orthorhombic Sc2PdAg [Immm] by HISS -> density of states within about 0.4 eV of the Fermi energy 0.541 states/eV per atom
tetragonal Ta3Au2 [I4/mmm] by optB88-vdW -> density of states within about 0.4 eV of the Fermi energy 0.605 states/eV per atom
β-AgMgSb [P4/nmm] by revTPSS -> density of states within about 0.4 eV of the Fermi energy 0.338 states/eV per atom
orthorhombic Ga4AlN4Sb [Imm2] by DFT-LDA -> density of states within about 0.4 eV of the Fermi energy 0.132 states/eV per atom
CaPdRuGe2 [I-4m2] by rev-vdW-DF2 -> density of states within about 0.4 eV of the Fermi energy 0.433 states/eV per atom
tetragonal MoRh2Si [P4/mmm] by DFT-LDA -> density of states within about 0.4 eV of the Fermi energy 0.640 states/eV per atom
tetragonal In5GaS8 [I-4] by DFT (PBEsol) -> density of states within about 0.4 eV of the Fermi energy 0.247 states/eV per atom
tetragonal TaZr4TiN6 [P4mm] by AM05 -> density of states within about 0.4 eV of the Fermi energy 0.371 states/eV per atom